First-principles data

[PBEsol] (110)-oriented MnNiAs surface (F-43m), thickness t = 10.0 Å (remark: doubtful: it includes the strain energy of another functional's geometry): specific surface energy = 1.5 J m⁻²
[PW91] (0001)-oriented Sc2O3 surface (P-3m1), thickness t = 5.5 Å (remark: doubtful: it includes the strain energy of another functional's geometry): specific surface energy = 0.3 J m⁻²
[MEAM (force field)] (100)-oriented PtAl2 surface (I4/mcm), thickness t = 12.2 Å: specific surface energy = 0.5 J m⁻²
[PBEsol+D3(BJ)] (11-20)-oriented K4SeTe surface (R-3m), thickness t = 8.3 Å (remark: doubtful: it includes the strain energy of another functional's geometry): specific surface energy = 0.4 J m⁻²